First-principles data

Q: What does r²SCAN give for a neutral missing silicon atom (v$_{\mathrm{Si}}$) in Ni$_2$ScSi$_2$ (space group I4/mmm) (Si-rich)?
A: The defect formation energy is 2.9 eV.

Task: estimate the r²SCAN result for a neutral missing germanium atom (v$_{\mathrm{Ge}}$) in AlGeSr (space group P$\bar{6}$m2) (Ge-rich) (remark: ends as Al on Ge's site beside a vacancy of Al).
Answer: defect formation energy 1.8 eV

Q: What does r²SCAN give for a neutral missing silicon atom (v$_{\mathrm{Si}}$) in CaF2-type CoSi$_2$ (Si-rich)?
A: The defect formation energy is 2.4 eV.

Q: What does r²SCAN give for a neutral missing nitrogen atom (v$_{\mathrm{N}}$) in zeta-Mn$_2$N (space group Pbcn) (N-rich)?
A: The defect formation energy is 1.3 eV.

Task: estimate the r²SCAN result for a neutral missing tin atom (v$_{\mathrm{Sn}}$) in Heusler Fe$_2$SnTi (space group Fm$\bar{3}$m) (Sn-rich) (remark: ends as Fe on Sn's site beside a vacancy of Fe).
Answer: defect formation energy 1.7 eV

Q: What does r2SCAN+rVV10 give for a neutral Nb vacancy in Mn2NbSe6 (space group C2/m) (Nb-rich)?
A: The defect formation energy is 4.0 eV.

Task: estimate the r²SCAN result for a neutral missing selenium atom (v$_{\mathrm{Se}}$) in La$_4$MnOSe$_6$ (space group P6$_3$mc) (6c position, (x, y, z) = (0.12, 0.88, 0.06), selenium-rich environment).
Answer: defect formation energy 3.9 eV

Task: estimate the r²SCAN result for a neutral Ta vacancy in Ta5VC6 (space group C2/m) (site 2a at 0 0 0, Ta-rich).
Answer: defect formation energy 3.9 eV

Task: estimate the r²SCAN result for a neutral missing oxygen atom (v$_{\mathrm{O}}$) in Gd$_2$O$_4$Zn (space group C2/m) (4i site at (0.3, 0, 0.93), O-rich conditions).
Answer: defect formation energy 4.6 eV

Task: estimate the r²SCAN result for a neutral missing arsenic atom (v$_{\mathrm{As}}$) in As$_3$Cr$_4$ (space group Cm) (2a site (0.64, 0, 0.48), As-rich conditions).
Answer: defect formation energy 2.3 eV

Task: estimate the r2SCAN+rVV10 result for a neutral O vacancy in C9H17NO6 (space group P21) (site 2a at 0.04 0.38 0.4, O-rich).
Answer: defect formation energy 2.0 eV

Q: What does r²SCAN give for a neutral missing gadolinium atom (v$_{\mathrm{Gd}}$) in Gd$_2$O$_7$Si$_2$ (space group P2$_1$/c) (4e site (0.03, 0.11, 0.36), under Gd-rich conditions)?
A: The defect formation energy is 13.9 eV.

Q: What does r²SCAN give for a neutral missing tungsten atom (v$_{\mathrm{W}}$) in ordered W$_{0.25}$Mo$_{0.75}$ (space group Fm$\bar{3}$m) (W-rich)?
A: The defect formation energy is 3.2 eV.

Task: estimate the r2SCAN+U result for a neutral missing oxygen atom (v$_{\mathrm{O}}$) in CaNi$_7$O$_{12}$ (space group Im$\bar{3}$) (O-rich).
Answer: defect formation energy 1.3 eV

Q: What does r²SCAN give for a neutral missing zinc atom (v$_{\mathrm{Zn}}$) in BeS$_4$Zn$_3$ (space group I$\bar{4}$2m) (2a site (0, 0, 0), Zn-rich conditions)?
A: The defect formation energy is 4.6 eV.

Task: estimate the r²SCAN result for a neutral missing iron atom (v$_{\mathrm{Fe}}$) in CuAl2-type FeSn$_2$ (Fe-rich).
Answer: defect formation energy 0.7 eV

Q: What does r²SCAN give for a neutral missing sulfur atom (v$_{\mathrm{S}}$) in AgCu$_2$PS$_4$ (space group Pmn2$_1$) (2a site (0, 0.13, 0.59), S-rich conditions)?
A: The defect formation energy is 1.6 eV.

Task: estimate the r²SCAN result for a neutral missing tin atom (v$_{\mathrm{Sn}}$) in CaPtSn (space group Pnma) (Sn-rich).
Answer: defect formation energy 2.3 eV

Task: estimate the r2SCAN+U result for a neutral Co vacancy in CoTiO3 (space group R-3) (Co-rich).
Answer: defect formation energy 3.9 eV

Task: estimate the r2SCAN+rVV10 result for a neutral missing nitrogen atom (v$_{\mathrm{N}}$) in GeMnNO (space group P4/nmm) (N-rich) (remark: Another defect let the crystal relax to a form that is 36 meV per atom lower, so the crystal is unstable at 0 K, and these numbers are for the undistorted form).
Answer: defect formation energy 2.1 eV

Task: estimate the r²SCAN result for a neutral V vacancy in TiV2O7 (space group Pa-3) (V-rich).
Answer: defect formation energy 11.3 eV

Task: estimate the r²SCAN result for a neutral missing platinum atom (v$_{\mathrm{Pt}}$) in NbPtSi (space group Pnma) (Pt-rich).
Answer: defect formation energy 2.0 eV

Q: What does r²SCAN give for a neutral missing sulfur atom (Va$_{\mathrm{S}}$) in CrS$_4$V$_2$ (space group C2/m) (4i site at (0.37, 0, 0.03), S-rich conditions)?
A: The defect formation energy is 3.4 eV.

Q: What does r²SCAN give for a neutral Ga vacancy in MnGa3 (space group P42/mnm) (site 4c at 0 0.5 0, Ga-rich)?
A: The defect formation energy is 1.2 eV.